Calculated properties

AlCuLi<sub>4</sub>Se<sub>4</sub> (No. 4) | r²SCAN+rVV10 | density: 3.90 g/cm^3 | energy above the convex hull of competing phases: 20 meV per atom | atomisation energy per atom: 3.66 eV/atom
LaTeI (Pnma), no spin | r²SCAN+rVV10 | density: 6.20 g/cm^3 | atomisation energy per atom: 4.49 eV/atom
monoclinic lithium metavanadate | r²SCAN+U | density: 3.03 g/cm^3 | energy above the convex hull of competing phases: -2 meV per atom; vs measured: density 3.0005 g/cm³ (monoclinic)
Ac4NiMn3O12 (R-3c) | r²SCAN+U | density: 8.88 g/cm^3 | energy above the convex hull of competing phases: 1 meV per atom | density of states at the Fermi energy: 0.07 per eV per atom
Ni<sub>6</sub>Mn<sub>2</sub>H (No. 164) | r2SCAN | density: 8.36 g/cm^3 | energy above the convex hull of competing phases: 29 meV per atom | atomisation energy per atom: 4.23 eV/atom | density of states at the Fermi energy: 0.61 per eV per atom
AlPdLiF<sub>6</sub> (No. 163) | r2SCAN | density: 4.32 g/cm^3 | energy above the convex hull of competing phases: -1 meV per atom | atomisation energy per atom: 4.52 eV/atom
LaTlTe<sub>4</sub> (No. 125) | r²SCAN+rVV10 | density: 6.79 g/cm^3 | atomisation energy per atom: 3.67 eV/atom
CdNa<sub>2</sub>S<sub>2</sub> (No. 14) | r²SCAN+rVV10 | density: 3.22 g/cm^3 | energy above the convex hull of competing phases: 25 meV per atom | atomisation energy per atom: 3.03 eV/atom
Al<sub>3</sub>NiY<sub>3</sub>Ge<sub>2</sub> (No. 189) | r2SCAN | density: 5.28 g/cm^3 | energy above the convex hull of competing phases: -15 meV per atom | atomisation energy per atom: 4.76 eV/atom | density of states at the Fermi energy: 0.46 per eV per atom
CoNa2F6 (P-31m) | r²SCAN+U | density: 3.35 g/cm^3 | energy above the convex hull of competing phases: 30 meV per atom
TiC (titanium(IV) carbide) (No. 194) | r2SCAN | density: 4.90 g/cm^3 | atomisation energy per atom: 7.07 eV/atom | density of states at the Fermi energy: 0.14 per eV per atom; vs measured: TiC (Fm-3m): density 4.9 g/cm³ (fibre), cohesive energy 328 kcal/mol
NbFeCa<sub>2</sub>O<sub>6</sub> (No. 146) | PBE+U | density: 4.17 g/cm^3